Computed values

With PBEsol, we obtain for ordered CdS₀.₅Se₀.₅ (space group P3m1, trigonal) (P3m1 order with 50% unlike pairs) an energy per atom referenced to the P3m1-ordered phase with 25% unlike pairs of 0.466 meV atom⁻¹.